First-principles data

[HSE06 with spin–orbit coupling] β-SnSe [Cmcm, No. 63], electrons as charge carriers: thermoelectric power at 600 K and a carrier density of 1e+18 cm⁻³ = -416 uV/K, thermoelectric power at 600 K and a carrier density of 1e+19 cm⁻³ = -274 uV/K, thermoelectric power at 600 K and a carrier density of 1e+20 cm⁻³ = -117 uV/K
[r2SCAN] tetragonal AgCu2SbSe4 [I-42m, No. 121]: percent change in lattice parameter a per 1% change in volume = 0.33, percentage change in lattice constant c for a volume change of 1% = 0.35